Simulation summary

Compound & Space group & Case & Method & Calculated E$_{g}$ [eV] \\
\hline
ZrTi2VSi4 & Pmmm & +4.5% shear strain between [100] and [010] & r²SCAN & 0.00 \\